rev-vdW-DF2 run on incoming F atom adsorbed on Ru(0001) with 13.8 Zn per nm² already on the surface, 1.02 nm² surface supercell (remark: the surface itself rearranges) finished: shortest F-Zn distance (adsorbate F, surface Zn) = 1.97 Å
r2SCAN+rVV10 run on atomic F adsorbed on hydroxylated wurtzite ZnO(0001), with 5.6 bridging OH per nm², coverage 0.92 per nm² (remark: a self-trapped state could be lower; the gap nearly closes, so it's sensitive to the cell and method; the slab has an unscreened polarization field) finished: shortest adsorbate–surface F–Zn distance = 2.14 Å